| Formula | Symmetry | Functional | Remark | Result |
|---|---|---|---|---|
| In5Ni3Er2 | No. 36 | r2SCAN | 4f moments left out | total magnetic moment per atom 0.0 μB/atom |
| ScLaGe | No. 139 | PBEsol | - | incompressibility 60 GPa |
| Al2CuLiTe4 (100) surface | No. 82 | the study of adsorption in HSE06 (starting from r²SCAN's structures) | - | adsorption energy E_ads of CO calculated with the HSE06 hybrid functional -0.48 eV |
| Ga8RuSc2 (113) surface | No. 123 | RPBE | - | non-dissociative N2 adsorption energy with the RPBE functional -0.51 eV |
| GaV3C | No. 63 | r2SCAN | - | ρ_calc 6.49 g/cc; formation energy with respect to competing phases 15 meV/atom; crystal binding energy relative to isolated atoms 5.38 eV atom⁻¹; N(E_F) 0.54 per eV per atom |
| FeLaTeO6 (10-12) surface | No. 163 | r2SCAN | - | valence band maximum below the vacuum level 5.6 eV |
| TmBiPo3 | R3m | r²SCAN+rVV10 | 4f levels left out | computed bandgap energy 0.7 eV |
| SnAu2Sc2 (100) surface | No. 127 | r2SCAN | - | workfunction 4.4 eV |
| Zr6C5 | No. 12 | r2SCAN | - | computed bandgap energy 0.0 eV |
| Sr2Hf7O16 | R-3 | r²SCAN, quasi-harmonic to first order | - | r²SCAN orientation-averaged coefficient of linear thermal expansion at 300 K 6.9 ×10⁻⁶ K⁻¹; r²SCAN mean coefficient of linear thermal expansion (CLTE) between 300 and 1000 K 8.0 ×10⁻⁶ K⁻¹; average Grüneisen parameter at 300 K (r2SCAN) 1.56; α_V B_T (300 K, r²SCAN) 4.00 MPa/K |
| IrMnY | No. 62 | r²SCAN+rVV10 | - | surface energy γ of the lowest-energy face in its most stable termination 1.50 J/m² |
| In2Ag2Ba (302) surface | No. 62 | r2SCAN | - | surface energy 0.7 J/m² |